DFT results

PBEsol gives ZrO₂:(La,Mo) in the polar Pca2₁ phase, on 12.5% and 6.25% of cation sites respectively (fully relaxed, one Zr₂₆La₄Mo₂O₆₄ SQS, uniform switching through the tetragonal P4_2/nmc structure) (remark: not checked against measurements; the tetragonal structure is distorted) an energy offset of the reversed-polarization state from the starting state, without dopant migration of -8.7 meV per formula unit and a Psp (half the switching charge along c) of 40.0 μC cm⁻².